Computed values

Q: What does r2SCAN give for the Th-Co-Sn compound ThCoSn in P-62m?
A: The Bader volume averaged over Th sites is 22.8 Å3, the Bader volume averaged over Co sites is 17.3 Å3 and the Bader volume averaged over Sn sites is 22.9 Å3.

Task: estimate the r2SCAN result for RbSnF3 in P21/c.
Answer: Bader volume averaged over Rb sites 25.4 Å3, Bader volume averaged over Sn sites 28.1 Å3 and Bader volume averaged over F sites 16.3 Å3

Task: estimate the r2SCAN+U result for strontium chromium americium oxide (Sr2CrAmO6) in P21/c.
Answer: Bader volume averaged over Sr sites 16.0 Å3, Bader volume averaged over Cr sites 7.6 Å3, Bader volume averaged over Am sites 14.2 Å3 and Bader volume averaged over O sites 13.1 Å3

Task: estimate the r2SCAN result for gadolinium nickel silicide (Gd2Ni3Si5) in Ibam.
Answer: Bader volume averaged over Gd sites 16.0 Å3, Bader volume averaged over Ni sites 14.2 Å3 and Bader volume averaged over Si sites 15.2 Å3

Q: What does r2SCAN give for lutetium molybdenum oxide (Lu2MoO6) in I41/acd?
A: The Bader volume averaged over Lu sites is 11.8 Å3, the Bader volume averaged over Mo sites is 9.3 Å3 and the Bader volume averaged over O sites is 12.9 Å3.

Q: What does r2SCAN give for the Y-Mn-Cu-Ga compound Y2MnCu3Ga4 in P-4m2?
A: The Bader volume averaged over Y sites is 16.0 Å3, the Bader volume averaged over Mn sites is 15.1 Å3, the Bader volume averaged over Cu sites is 16.9 Å3 and the Bader volume averaged over Ga sites is 18.5 Å3.

Q: What does r2SCAN give for Mg2CrN3 in Cmc21?
A: The Bader volume averaged over Mg sites is 5.2 Å3, the Bader volume averaged over Cr sites is 7.9 Å3 and the Bader volume averaged over N sites is 17.3 Å3.

Q: What does r2SCAN give for IrAl3 in P42/mnm?
A: The Bader volume averaged over Ir sites is 41.0 Å3 and the Bader volume averaged over Al sites is 9.2 Å3.